Sc₂PtGa in #225 / GGA-PBE / lattice constant a: 6.673 Å / density: 7.930 g/cm³ / mean distance to the nearest neighbour: 2.889 Å
BiTe in #166 / GGA-PBE / lattice constant a: 4.838 Å / lattice constant c: 9.986 Å / density: 8.284 g/cm³ / mean distance to the nearest neighbour: 3.251 Å / shortest distance from Bi to its first shell of neighbours: 3.251 Å / longest distance from Bi to its first shell of neighbours: 3.251 Å [measured: BiTe (tsumoite, hexagonal, P-3m1): density = 8.16 g/cm³]